| crystal | case | functional | atomic volume [Å³/atom] |
|---|---|---|---|
| zinc-blende aluminum monophosphide | +2% strain applied along the [001] axis | PBEsol | 20.6 |